Calculated properties

GGA-PBEsol predicts that HfMnAuRh in F-43m (remark: without LO-TO splitting) has a highest optical phonon frequency at Γ of 180 cm^-1.
EAM (force field) predicts that W₃MoCu₂Al₁₀ in P4/mmm (remark: without LO-TO splitting) has a highest optical phonon frequency at Γ of 319 cm^-1.
PET-MAD-S 1.6+D3(BJ) (machine-learned potential) predicts that C₂₂H₄F₈O₂ in P-1 (P = 4 GPa) (remark: without LO-TO splitting) has a highest optical phonon frequency at Γ of 3275 cm^-1.
MACE-MPA-0 (machine-learned potential) predicts that Mg₂Gd₃In in Cmmm (remark: without LO-TO splitting) has a highest optical phonon frequency at Γ of 204 cm^-1.
GGA-PBEsol predicts that ZnH₁₂TeO₉ in R3 (remark: without LO-TO splitting) has a highest optical phonon frequency at Γ of 3095 cm^-1.
GGA-PBEsol gives CdSnBe₂Te₄ in C2 (remark: without LO-TO splitting) a highest optical phonon frequency at Γ of 480 cm^-1.
PET-MAD-S 1.6 (machine-learned potential) predicts that Na₂LaYS₄ in I-4m2 (remark: without LO-TO splitting) has a highest optical phonon frequency at Γ of 249 cm^-1.
r²SCAN+rVV10 predicts that C₈H₃₂B₆CrO₂ in P2₁/c (P = 3 GPa) (remark: not the ground state; without LO-TO splitting) has a highest optical phonon frequency at Γ of 3166 cm^-1.
MACE-MPA-0 (machine-learned potential) predicts that CsNa₂As in Pmmn (remark: without LO-TO splitting) has a highest optical phonon frequency at Γ of 204 cm^-1.
PET-OMat-S (machine-learned potential) predicts that Cr₆InSi in Pm-3 (remark: without LO-TO splitting) has a highest optical phonon frequency at Γ of 371 cm^-1.
SevenNet-l3i5 (machine-learned potential) gives Ni₂CuAl₅ in P2 (remark: without LO-TO splitting) a highest optical phonon frequency at Γ of 447 cm^-1.
GGA-PBEsol predicts that LaCu₃Al₂ in P6/mmm (remark: without LO-TO splitting) has a highest optical phonon frequency at Γ of 319 cm^-1.
GGA-PBEsol gives Sc₄InSeS₂ in P2/m (remark: without LO-TO splitting) a highest optical phonon frequency at Γ of 347 cm^-1.
rVV10 predicts that C₆HBr₂N₃O₆ in C2 (P = 1.5 GPa) (remark: without LO-TO splitting) has a highest optical phonon frequency at Γ of 3158 cm^-1.
PET-OMAD-S (machine-learned potential) predicts that B2 RuGa in Pm-3m ((001) plane strained biaxially by +1.5%, remaining dimensions unchanged) (remark: without LO-TO splitting) has a highest optical phonon frequency at Γ of 207 cm^-1.
MACE-MPA-0 (machine-learned potential) gives Hf2ZrVO8 in Pmm2 (remark: without LO-TO splitting) a highest optical phonon frequency at Γ of 935 cm^-1.
MACE-MPA-0 (machine-learned potential) gives Pd₅Ni₂Si₂Ge₂ in P3m1 (remark: without LO-TO splitting) a highest optical phonon frequency at Γ of 327 cm^-1.
GGA-PBEsol gives NbNi₆Ge₆ in P6/mmm (remark: without LO-TO splitting) a highest optical phonon frequency at Γ of 361 cm^-1.
SevenNet-0 (machine-learned potential) predicts that Sn₆Te₅Se in C2/m (remark: without LO-TO splitting) has a highest optical phonon frequency at Γ of 129 cm^-1.
HSE gives HfMo2 in Fd-3m (remark: without LO-TO splitting) a highest optical phonon frequency at Γ of 334 cm^-1.
PET-MAD-S 1.6 (machine-learned potential) predicts that Hg₂SnSiAs₄ in I-42m (remark: without LO-TO splitting) has a highest optical phonon frequency at Γ of 368 cm^-1.
MACE-MPA-0+D3(BJ) (machine-learned potential) gives NaS₂TaO₇ in Cmcm (remark: without LO-TO splitting) a highest optical phonon frequency at Γ of 999 cm^-1.
PET-OMat-S (machine-learned potential) gives β-Mn₂V₂O₇ (-1.6% (001) biaxial strain) (remark: without LO-TO splitting) a highest optical phonon frequency at Γ of 854 cm^-1.
HISS gives La₂Bi₂In₂O in I4/mmm (remark: without LO-TO splitting) a highest optical phonon frequency at Γ of 397 cm^-1.
GGA-PBEsol predicts that Ti₅Au in P4/mmm (remark: without LO-TO splitting) has a highest optical phonon frequency at Γ of 266 cm^-1.
rVV10 gives MnGeTe₄ in C2/m (remark: without LO-TO splitting) a highest optical phonon frequency at Γ of 212 cm^-1.
MACE-MPA-0 (machine-learned potential) predicts that Fe3Rh2PdNi6 in Pmm2 (remark: without LO-TO splitting) has a highest optical phonon frequency at Γ of 249 cm^-1.
PET-MAD-S 1.6 (machine-learned potential) predicts that TiAgAl₃ in P3m1 (remark: without LO-TO splitting) has a highest optical phonon frequency at Γ of 353 cm^-1.
PET-MAD-S 1.6 (machine-learned potential) predicts that BaSCl in C2/m (remark: without LO-TO splitting) has a highest optical phonon frequency at Γ of 458 cm^-1.
PET-OMat-S+D3(BJ) (machine-learned potential) predicts that C₁₆H₈N₂ in P-1 (P = 2 GPa) (remark: without LO-TO splitting) has a highest optical phonon frequency at Γ of 3170 cm^-1.
PET-OMat-S (machine-learned potential) predicts that CoCu in R-3m (remark: without LO-TO splitting) has a highest optical phonon frequency at Γ of 270 cm^-1.
SevenNet-l3i5+D3(BJ) (machine-learned potential) gives CsNiIrCl₆ in P312 (remark: without LO-TO splitting) a highest optical phonon frequency at Γ of 337 cm^-1.